Simulation summary

According to r2SCAN+rVV10, the ligand transfer F* + AlCl(CH3)2 → CH3* + AlFCl(CH3), which hands CH3 to a top In atom (originally bonded to 3 O and 3 F; already with 2 CH3 in place of as many F; already 2.7 Å from its original site) on F-covered bixbyite In2O3(111) with 3.4 F atoms per nm² (1.78 nm² cell) (remark: other bonds change too) has a d(C–In) of the new bond in the product of 2.13 angstrom.